At the PBEsol level, TiCu3 (Pmmn) (-3% uniaxial strain along [010]) shows a density of states within about 0.2 eV of the Fermi level of 0.664 states/eV per atom, an energy relative to the unstrained cell of 5.465 meV/atom and a uniaxial stress, positive in tension of -4.897 GPa. According to BEEF-vdW, Ca1 Sn2 Y1 (No. 38) has a density of states within about 0.2 eV of the Fermi level of 0.655 states/eV per atom and a mean Fermi velocity of 3.783 10⁵ m/s. According to PBEsol, F6 Hf1 Ta1 (No. 225) (remark: doubtful: a missing or small moment may come from starting with too little spin, or none) has a density of states within about 0.2 eV of the Fermi level of 0.998 states/eV per atom, an elastic constant C11 of 280.1 GPa, an elastic constant C12 of 19.81 GPa and an elastic constant C44 of -12.29 GPa. According to LDA, C2 Sc3 (No. 167) has a density of states within about 0.2 eV of the Fermi level of 0.678 states/eV per atom and an energy relative to the P-3m1 structure of 13.60 meV/atom. At the HISS+SOC level, Co1 La3 Sn1 (No. 221) (-1.6% biaxial strain parallel to (111)) shows a density of states within about 0.2 eV of the Fermi level of 0.571 states/eV per atom, an energy relative to the unstrained cell of 5.658 meV/atom and a mean in-plane stress, positive in tension of -1.976 GPa. According to WC, L12 Pt3In (+3.6% [001] uniaxial strain, lateral dimensions fixed) has a density of states within about 0.2 eV of the Fermi level of 0.814 states/eV per atom and a mean Fermi velocity of 3.663 10⁵ m/s. At the PBEsol+SOC level, Al2 La1 Si2 (No. 139) (fixed LaGa2Al2 cell) shows a density of states within about 0.2 eV of the Fermi level of 0.548 states/eV per atom. According to r²SCAN-L, Zr2GaSb3 (P-4m2) (+3.6% shear strain between [100] and [001]) has a density of states within about 0.2 eV of the Fermi level of 0.375 states/eV per atom, an energy relative to the unstrained cell of 4.795 meV/atom and a shear stress of 1.890 GPa. According to HSE06, Ag2 In1 Sb2 Sn1 (No. 160) has a density of states within about 0.2 eV of the Fermi level of 0.317 states/eV per atom. According to HSE06, BaGa (Cmcm) has a density of states within about 0.2 eV of the Fermi level of 1.013 states/eV per atom and a mean Fermi velocity of 3.085 10⁵ m/s. According to PBEsol, infinite-layer CaCuO2 (+2% [100] uniaxial strain, lateral dimensions fixed) has a density of states within about 0.2 eV of the Fermi level of 0.181 states/eV per atom, a mean Fermi velocity of 6.563 10⁵ m/s, an energy relative to the unstrained cell of 4.411 meV/atom and a uniaxial stress, positive in tension of 5.945 GPa. At the HSE06 level, La2CuGaAl6 (P4mm) (remark: doubtful) shows a density of states within about 0.2 eV of the Fermi level of 0.308 states/eV per atom. According to mBEEF, Mo1 Si2 V3 (No. 65) has a density of states within about 0.2 eV of the Fermi level of 0.799 states/eV per atom. According to EV93, ordered GaP0.25Sb0.75 (No. 160) (fixed Ga4PAs3 cell) has a density of states within about 0.2 eV of the Fermi level of 0.023 states/eV per atom. At the PBEsol level, ordered Hf0.5Ti0.5In0.5Al0.5 (No. 99) shows a density of states within about 0.2 eV of the Fermi level of 0.833 states/eV per atom, a mean Fermi velocity of 3.212 10⁵ m/s, a shear modulus (Hill average) of 62.49 GPa, a Young's modulus (Hill average) of 158.1 GPa, an elastic constant C11 of 196.2 GPa and an elastic constant C12 of 71.16 GPa. At the revTPSS level, Zr4AsC2S (P-6m2) shows a density of states within about 0.2 eV of the Fermi level of 0.393 states/eV per atom. According to SCAN, ThSi2-type YSi2 (No. 141) (+0.5% biaxial strain parallel to (001)) has a density of states within about 0.2 eV of the Fermi level of 0.421 states/eV per atom. According to AM05, LaAg2Al2 (I4/mmm) has a density of states within about 0.2 eV of the Fermi level of 0.631 states/eV per atom. At the r2SCAN level, Cu1 Sc2 Sn1 (No. 216) shows a density of states within about 0.2 eV of the Fermi level of 1.713 states/eV per atom and a mean Fermi velocity of 1.688 10⁵ m/s. According to mBEEF, In1 O2 S1 Zr4 (No. 187) has a density of states within about 0.2 eV of the Fermi level of 0.523 states/eV per atom. According to r²SCAN-L, Rb2NbF4 (I4/mmm) has a density of states within about 0.2 eV of the Fermi level of 0.804 states/eV per atom. At the rMS-RPBEl level, trigonal BaSi2 (-1.5% biaxial strain parallel to (0001)) shows a density of states within about 0.2 eV of the Fermi level of 0.266 states/eV per atom, a mean Fermi velocity of 5.639 10⁵ m/s, an energy relative to the unstrained cell of 5.336 meV/atom and a mean in-plane stress, positive in tension of -2.228 GPa. At the HSEsol level, ordered W0.5Mo0.5Si0.5Ge1.5 (No. 8) (-0.5% [100] uniaxial strain) shows a density of states within about 0.2 eV of the Fermi level of 0.068 states/eV per atom, an energy relative to the unstrained cell of 0.510 meV/atom and a uniaxial stress, positive in tension of -2.289 GPa. According to r2SCAN, Fe1 O3 Ru1 (No. 38) (remark: not the ground state) has a density of states within about 0.2 eV of the Fermi level of 0.352 states/eV per atom, a spin polarisation near the Fermi level of -86.58 % and a largest spin moment on one atom of 3.795 μB.